At the r2SCAN+rVV10 level, a single N adatom on Ru(0001) shows a minimum adatom–Ru distance in the ground-state adsorption geometry of 1.91 Å, a perpendicular height over the clean surface's highest atom, in the most favorable site of 1.04 Å, a Bader charge at the lowest-energy site of -0.92 e, an abs(ms) of the adatom from Hirshfeld partitioning, lowest-energy adsorption site of 0.00 μ_B and a hcp-hollow energy minus fcc-hollow energy of -0.673 eV.